DFT results

Task: estimate the r²SCAN+rVV10 result for the etch step (*Si)3Si• + COF2(g) → (*Si)3SiF + COF(g) (the dangling bond taking F from COF2) on Si(111) with a full layer of F, one on each top Si atom (surface area of 1.15 nm² per cell).
Answer: length of the new Si-F bond in the product 1.60 Å